| compound | system | functional | remark | E_seg at the most stable site, relative to a bulk Al3Sc interstitial site (negative = bound) [eV] |
|---|---|---|---|---|
| interstitial B at the coincidence interface of Al3Sc(111) with O-terminated α-quartz SiO2(0001) | one solute atom per 0.87 nm², matched at 3:4 surface cells, rotated by 30°, SiO2 strained by 1.7% and 1.7% | RPBE | not checked against measurements; an idealized interface, with no sites tried inside the SiO2; the partner has distorted; depends on the coverage, as the displaced atoms near their own image; may depend strongly on the coverage; a lower structure may exist | -1.80 |